At the LDA level, MnPdOSe [Cm, no. 8] shows a density of states within about 0.4 eV of the Fermi level of 0.651 states/eV per atom and a largest spin moment on one atom of 2.617 μB.

According to PBE0, Al6N2As3Sb [P3m1, no. 156] (at the lattice parameters of Ga6N2As3Sb) has a theoretical band gap of 0.00 eV.

According to MACE-MPA-0 (machine-learned potential), RuIrCu6Al8 [Cmmm, no. 65] (under uniaxial strain of +1% in the [100] direction) has an energy relative to the unstrained cell of 0.363 meV/atom and a uniaxial stress, positive in tension of 0.863 GPa.

At the GFN1-xTB (tight binding) level, PbSi7C8 [P3m1, no. 156] shows a bulk modulus of 189 GPa.

According to TPSS, Zr10AlIn6Sn [P-31m] has a volume of 21.9 Å³ per atom.

At the LDA level, HfPtSi2 [Pmc2_1, no. 26] (biaxially strained by -2.4% in the (010) plane) (remark: doubtful: it relaxed to a cell whose proportions differ from the given one's by over 8%) shows a volume of 15.3 Å³ per atom.

At the PET-OMat-S (machine-learned potential) level, Nb2CGe [P6_3/mmc, no. 194] (at the lattice parameters of Nb2CSn) (remark: without LO-TO splitting) shows a highest zone-center phonon of 551 cm⁻¹.

According to LDA, ordered GeS0.5Se0.25Te0.25 [I-4m2, no. 119] (at 4 GPa) has a volume of 19.9 Å³ per atom.